r2SCAN predicts that WZnPb2O6 [Fm-3m] has a mean electron mass of 1.41 m_e.

rev-vdW-DF2 gives CdSrSCl2 [P2/m] a mean electron mass of 0.24 m_e.

AM05 gives Li2CP2 [I4/mmm] (remark: doubtful) a mean electron mass of 0.33 m_e.

HSE12s gives C12H12As2S2 [P-1] (at 3 GPa) a mean electron mass of 0.87 m_e.

r2SCAN predicts that Mg5Cd2S4Se3 [R3m] has a mean electron mass of 0.22 m_e.

rVV10 predicts that CrSeBr [C2/m] (on the lattice of CrTeBr) has a mean electron mass of 0.56 m_e.

PBEsol predicts that 21R-SiC (+2.25% shear strain between [1-100] and [11-20]) has a mean electron mass of 0.43 m_e. Experimentally, unstrained SiC (phase not stated) has an electron mass of 0.6 m_e (mean value).

PBEsol predicts that LaAsO3 [R3m] has a mean electron mass of 1.05 m_e.

PBEsol gives Al2GaYN4 [C2/m] (on the lattice of InGaAl2N4) a mean electron mass of 0.43 m_e.

PBEsol predicts that Ti2Si5C7 [R3m] (-0.75% biaxial strain in the (0001) plane) has a mean electron mass of 0.53 m_e.

GFN1-xTB (tight binding) predicts that spinel Si3N4 (-1.6% uniaxial strain along [110]) has a mean electron mass of 1.03 m_e. In experiments on Si3N4 (amorphous), the electron mass is 0.5 m_e (film, approximate value).

PBEsol predicts that CdS [P3m1] has a mean electron mass of 0.11 m_e. When CdS (wurtzite, zincblende) is measured, the electron mass is 0.21 m_e (300 K).

r²SCAN+D3(BJ) gives SiS2 [I4/mcm] (on the lattice of SiSe2) a mean electron mass of 0.69 m_e.

MS-B86bl gives B2 SrSe a mean electron mass of 0.42 m_e.

r²SCAN+D3(BJ) predicts that C14H8Se2 [P21/c] (on the lattice of C14H8S2) has a mean electron mass of 1.92 m_e.

TASK gives Al4AsSb3 [R3m] a mean electron mass of 0.19 m_e.